Computed values

[r2SCAN+rVV10] a free-standing (010) film of 6 cation layers cut from polar orthorhombic (Pca21) HfO2, polar axis c, 2×1 cell, bare (remark: not checked against measurements; the k-mesh can miss a band edge): electron affinity (EA) from the bulk conduction band minimum, higher-vacuum-level face = 3.58 eV, depth of the bulk conduction band minimum below vacuum on the lower-vacuum-level side = 3.55 eV
[rev-vdW-DF2 on r2SCAN+rVV10 geometries] one Ag atom on free-standing monolayer 1H-MoS2 with one Mo vacancy (remark: the same calculation in r2SCAN+rVV10 missed its lab check): E_bind at the most favourable binding site, free-atom reference, positive when bound = 3.15 eV, transition-state energy for penetration relative to the free atom = -3.12 eV, energy relative to an adatom on the pristine sheet at its deepest site = -2.44 eV, energy change from an adatom on the pristine sheet to the transition state for crossing the sheet = -2.41 eV
[r2SCAN ΔSCF on r2SCAN+rVV10 geometries] trimethylsilylated α-cristobalite SiO2(101) (2.4 OSiMe3/nm², 2.4 OH/nm²), surface C atom (bonded to 3 H, and to C of the adsorbate; 0.6 Å below the adsorbate-free surface's top heavy atom) beside reacted CO2 (turned into C2H3O2 (with CH3 from the slab, on Si)), surface coverage 0.61 nm⁻² (remark: its lab check passed, but had no case like this; one of several forms of this termination; other products may be lower): C 1s XPS peak position on a binding-energy scale zeroed at the adsorbate-free surface's vacuum level and calibrated with one measured line = 290.10 eV
[RPBE//rev-vdW-DF2] surface reaction SiHN(C(CH3)(NCH3))(CH3)(ads) → SiN(C(CH3)(NCH3))(CH3)(ads) + H(ads) on RuSi(110) (CsCl structure type, Ru/Si termination): activation energy from the adsorbed reactant = 2.04 eV
[LDA on r2SCAN+rVV10 geometries] shorted metal-insulator-metal capacitor with WSi2(110) electrodes and a wurtzite AlN(0001) dielectric, 8 cation planes thick, tetragonal WSi2 strained to fit the film, abrupt single-domain model (remark: the same calculation in r2SCAN+rVV10 missed its lab check; an electrode reconstructed; includes any change in the interface's bonding): electron barrier change ΔΦn upon polarization switching (away from the electrode minus toward it) = -0.29 eV
[r2SCAN on r2SCAN+rVV10 geometries] bare Si(100) p(2×2) surface with tilted dimers, N atom (in C4H13N2Si; bonded to 2 C and Si) of reacted SiH(NMe2)3 (split into C4H13N2Si (on Si) and C2H6N (on Si)), surface coverage 0.85 nm⁻² (remark: other products may be lower): Q_Bader of N (ground state) = -1.57 e, QTAIM charge of N in the presence of the core hole, including the hole's charge = -1.35 e, gain in QTAIM electron population of the adsorbate due to the core hole (exaggerates the charge transfer) = 0.39
[r2SCAN-D4//PBE0-D3(BJ)] gas-phase reaction cyclo[C(CH3)CH2CH2CH2CH2CH] → cyclo[C(CH3)CHCH2CH2CHCH] + H2 (remark: the same calculation in ωB97M-V missed its lab check on main-group barriers): ΔH‡(298 K), single step = 234.5 kJ mol⁻¹
[B2GP-PLYP-D3(BJ)//ωB97X-D3(BJ)] gas-phase dissociative ionization e⁻ + Hf(CH2tBu)Cl3 → HfCl3⁺ + CH2tBu + 2 e⁻ (remark: not checked against measurements): 0 K thermochemical threshold energy = 11.07 eV